r²SCAN hyperfine tensors predicts that the negatively charged NV center in diamond at a strain of (+1%, +1%, +1%) and a ¹³C abundance of 2.5% has a nuclear memories per centre of 1.02.